DFT results

- InGaTe2, Pb substituting for In in a sheet, 1 in 9: r²SCAN+rVV10 (remark: doubtful) VBM depth below vacuum 4.66 eV
- PbAgI₃ [Cmc2₁, no. 36], 2D sheet, 2-layer stack: r²SCAN+D3(BJ) VBM depth below vacuum 6.37 eV
- (11-20)-oriented Y₂CN₂O₂ surface [P-3m1, no. 164], 7.4 Å slab: HSE06 VBM depth below vacuum 5.38 eV
- HgCd₂Te₃, (010) thin film, thickness ≈ 14 Å, indexed as {110} in the underlying cubic cell, Se substituted for the outermost Te: PBEsol VBM depth below vacuum 5.21 eV
- AlB₂N₃, 2D sheet: TASK VBM depth below vacuum 5.55 eV
- Na2MgSnSe4 [I-4], (100) surface, 10.3 Å film: LDA VBM depth below vacuum 5.92 eV
- Ga5P2Sb3 [R3m], (11-20) surface, 4.1 Å film: PBEsol VBM depth below vacuum 5.11 eV
- Hf2Pt3S7Se3, neutral Pt-on-Hf antisite (next to 1 S and 5 Se) in a sheet, 30-atom cell: BEEF-vdW (remark: doubtful) VBM depth below vacuum 5.90 eV